DFT results

We ran transition-state theory on optB88-vdW//r2SCAN+rVV10 on the reaction O-H* + Ru(PhEt)(Et-chd) → O-Ru(PhEt)(Et-chd·H)* (Ru(PhEt)(Et-chd) = (1-ethyl-1,4-cyclohexadiene)(ethylbenzene)ruthenium) at a full inhibitor layer of trimethoxy(propyl)silane (bound by Si(nPr)(OMe)3 + H* → SiC5H13O2* + CH4O; 2.8 per nm²) on amorphous SiO2 with 4.1 OH per nm² (1.45 nm² cell, gas at 10 Pa) (remark: not checked against measurements; a structure isn't fully relaxed; crowded by its periodic images; from a constrained structure, not a true saddle; one patch of a glass that a learned potential made; the final products' energy is unknown; the slab has a lower form; with estimated vibrations) and found that its lg(r<sub>net</sub> / s⁻¹) per site, competing pathways excluded, T = 150 °C is -67.7, its lg(r<sub>net</sub> / s⁻¹) per site, competing pathways excluded, T = 250 °C is -55.2 and its lg(r<sub>net</sub> / s⁻¹) per site, competing pathways excluded, T = 350 °C is -46.7.
We ran transition-state theory on r2SCAN+rVV10 on the reaction N-H* + Si2H6 → N-SiH3* + SiH4 on amorphous Si3N4 with 4.3 NH2 and 4.3 NH per nm² (1.16 nm² cell, gas at 10 Pa) (remark: this method missed its lab check on sticking probabilities; a lower path may exist; its edge-sharing tetrahedra may be unusually reactive; one patch of a glass that a learned potential made; the slab has a lower form; with estimated vibrations) and found that its lg(r<sub>net</sub> / s⁻¹) per site, competing pathways excluded, T = 150 °C is -10.2, its lg(r<sub>net</sub> / s⁻¹) per site, competing pathways excluded, T = 250 °C is -8.1, its lg(r<sub>net</sub> / s⁻¹) per site, competing pathways excluded, T = 350 °C is -6.6 and its lg(r<sub>net</sub> / s⁻¹) per site, competing pathways excluded, T = 450 °C is -5.5.